DFT results

Compound  Symmetry  System  Theory  Remark  Result
trigonal Sn3Pt2Te10  No. 164  -  DFT-LDA  -  density of states within about 0.4 eV of the Fermi level 0.432 states/eV per atom
trigonal Ga2B2N3As  No. 156  -  HSE06 hybrid DFT  doubtful: it includes the strain energy of another functional's geometry  formation energy -0.2 eV per atom
CeAu2Si2  I4/mmm  -  DFT-LDA  -  formation energy -0.6 eV per atom
LaI3  -  sheet  DFT (PBEsol)  -  electron effective mass 1.55 electron masses
CoPd5  R32  at 6 GPa  rSCAN  -  magnetic moment 0.7 μB per atom
orthorhombic Mn2CoSi3  No. 65  -  CHGNet 0.3.0 (machine-learned potential)  doubtful: it relaxed to a cell whose proportions differ from the given one's by over 8%  volume 13 Å³ per atom
trigonal HfWSi2C4  No. 156  P3m1 order with 40% unlike pairs  DFT (PBEsol)  -  density of states within about 0.4 eV of the Fermi level 0.344 states/eV per atom; energy relative to the P3m1 order with 20% unlike pairs 83.90 meV/atom
Cd2Al2Se3Te2  P-3m1  -  rev-vdW-DF2  -  volume 28 Å³ per atom
monoclinic C26H10F4S4  No. 14  at 1 GPa  RS-DDH  -  calculated band gap 3.2 eV
tetragonal Ca5Au4Pb  No. 123  -  LAK  doubtful  density of states within about 0.2 eV of the Fermi level 0.517 states/eV per atom
rhombohedral ordered BiSbS0.5Te2.5  No. 160  -  PET-OMat-S+D3(BJ) (machine-learned potential)  -  elastic constant C44 22.30 GPa; Poisson's ratio (Hill average) 0.290
triclinic MnZnF4  No. 2  -  r2SCAN meta-GGA  not the ground state  magnetic moment 0.8 μB per atom